{"compound": "Mn3Co3S8", "space_group": "No. 166", "method": "PBE", "formation energy [eV/atom]": -0.5}
{"compound": "Sr2TiPbO6", "space_group": "No. 225", "method": "PBE", "effective mass of electrons [mₑ]": 0.37}
{"compound": "Pb3HfNb2O9", "space_group": "No. 65", "system": "(001) biaxial strain, ε = -2.4%", "method": "r2SCAN", "a [angstrom]": 5.648, "length of lattice vector b [angstrom]": 16.85, "c-axis lattice parameter [angstrom]": 4.144, "density [g/cm³]": 9.518, "average nearest-neighbour interatomic distance [angstrom]": 2.161, "shortest Hf–neighbor distance in the first coordination shell [angstrom]": 2.019}
{"compound": "Na3NiP2O8", "space_group": "C2/c", "method": "r2SCAN", "magnetic moment [μ_B/atom]": 0.1}